Computed values

At the r2SCAN+rVV10 level, the rubidium cadmium protactinium selenide Rb₂CdPaSe₄ (space group P2/m) shows a total magnetic moment per atom of 0.00 Bohr magnetons per atom. According to r2SCAN, intermetallic Ti₂Fe₃Zn (space group P6₃/mmc) has a total magnetic moment per atom of 0.57 Bohr magnetons per atom. At the r2SCAN level, intermetallic NbNiRuPt (space group Pmmm) shows a total magnetic moment per atom of 0.17 Bohr magnetons per atom. According to r2SCAN, Ba3Sr3InGa2 (space group P-62m) has a total magnetic moment per atom of 0.00 Bohr magnetons per atom. At the r2SCAN+U level, the barium plutonium oxide Ba₂PuO₅ (space group C2/c) shows a total magnetic moment per atom of 0.00 Bohr magnetons per atom. At the r2SCAN level, intermetallic Nb₃Ir₅ (space group Cmmm) shows a total magnetic moment per atom of 0.00 Bohr magnetons per atom. According to r2SCAN+U, the cesium uranium fluoride Cs₃UF₇ (space group Cm) has a total magnetic moment per atom of 0.18 Bohr magnetons per atom. According to r2SCAN, intermetallic SrCo₄Al₈ (space group I4/mmm) has a total magnetic moment per atom of 0.34 Bohr magnetons per atom. At the r2SCAN level, the strontium calcium manganese sulfide SrCaMnS₃ (space group Cmcm) shows a total magnetic moment per atom of 0.00 Bohr magnetons per atom. At the r2SCAN+rVV10 level, the potassium strontium uranium selenide K₃Sr₂USe₆ (space group C2/m) shows a total magnetic moment per atom of 0.00 Bohr magnetons per atom. At the r2SCAN+U+rVV10 level, the potassium strontium manganese chloride KSrMnCl₅ (space group C2/c) shows a total magnetic moment per atom of 0.62 Bohr magnetons per atom. According to r2SCAN, intermetallic Mg₅NiPd₆ (space group Immm) has a total magnetic moment per atom of 0.06 Bohr magnetons per atom. According to r2SCAN, intermetallic VPd₃Cu₂ (space group P4/mmm) has a total magnetic moment per atom of 0.00 Bohr magnetons per atom. According to r2SCAN, intermetallic FePtCu₂ (space group I4/mmm) has a total magnetic moment per atom of 0.89 Bohr magnetons per atom. At the r2SCAN+U level, KHg2CoO4 (space group I222) shows a total magnetic moment per atom of 0.50 Bohr magnetons per atom. According to r2SCAN, CeNa₃Sb₂S₆ (space group C2/m) has a total magnetic moment per atom of 0.08 Bohr magnetons per atom. At the r2SCAN level, intermetallic NpCo₂ (space group R3m) shows a total magnetic moment per atom of 0.00 Bohr magnetons per atom. According to r2SCAN+rVV10, Cu2Mg2(PO4)2(OH)2·5H2O (space group C2/c) has a total magnetic moment per atom of 0.00 Bohr magnetons per atom. At the r2SCAN+rVV10 level, the lanthanum cerium iodide LaCeI₅ (space group P2₁/m) shows a total magnetic moment per atom of 0.29 Bohr magnetons per atom. According to r2SCAN, intermetallic Ni₄Rh₂Zn (space group C2/m) has a total magnetic moment per atom of 0.63 Bohr magnetons per atom. At the r2SCAN+rVV10 level, BaCoGe (space group P4/nmm) shows a total magnetic moment per atom of 0.00 Bohr magnetons per atom. According to r2SCAN+rVV10, the lanthanum magnesium antimonide LaMgSb₂ (space group P4/nmm) has a total magnetic moment per atom of 0.10 Bohr magnetons per atom. At the r2SCAN level, CaFeAuP (space group P4/nmm) shows a total magnetic moment per atom of 0.00 Bohr magnetons per atom. At the r2SCAN level, the cobalt copper antimonide CoCuSb (space group P4/nmm) shows a total magnetic moment per atom of 0.47 Bohr magnetons per atom. According to r2SCAN, the radium calcium americium oxide Ra₂CaAmO₆ (space group P2₁/c) has a total magnetic moment per atom of 0.00 Bohr magnetons per atom. According to r2SCAN, Eu2RhTiO6 (space group C2/m) has a total magnetic moment per atom of 1.30 Bohr magnetons per atom. According to r2SCAN+U, the strontium gallium molybdenum oxide SrGaMoO₅ (space group C2/c) has a total magnetic moment per atom of 0.00 Bohr magnetons per atom. At the r2SCAN level, Sr2ZnGeN (space group P21/m) shows a total magnetic moment per atom of 0.05 Bohr magnetons per atom. According to r2SCAN, Hf3CoC (space group Cmcm) has a total magnetic moment per atom of 0.00 Bohr magnetons per atom. At the r2SCAN level, intermetallic Ba₂Sr₂Ca₃ (space group P1̄) shows a total magnetic moment per atom of 0.00 Bohr magnetons per atom. According to r2SCAN, intermetallic V₄Mn₅Ru (space group P4/mmm) has a total magnetic moment per atom of 0.42 Bohr magnetons per atom. According to r2SCAN, RbAmW2O8 (space group C2/c) has a total magnetic moment per atom of 0.00 Bohr magnetons per atom.